DFT results

Crystal & Symmetry & System & Functional & Remark & Result \\
\hline
AlPt & P2$_{1}$3 & free-standing [100] NW (diameter 0.95 nm), longitudinal transport at 300 K, one 24-atom Al$_{12}$Pt$_{12}$ unit per period & PBEsol + non-self-consistent spin-orbit coupling on rescaled r2SCAN geometries & not checked against measurements; very sensitive to the Fermi level & G$_{ball}$ 2.64 G₀; ballistic conductance normalised to cross-sectional area 0.287 ×10¹⁵ S/m²; Sharvin conductance per unit area relative to the bulk value 1.45; bulk-normalized conductivity (CRTA, same τ as bulk) 0.734 \\
Ge (germanium) & - & interstitial zinc atom, atoms exchanged with reservoirs of the pure elements & rev-vdW-DF2 with HSE06 band edges & an unsure finite-size correction; a lower state may be missing; not checked against measurements & defect formation energy at mid-gap 2.35 eV; most stable charge state with the Fermi level at midgap 0.00 e \\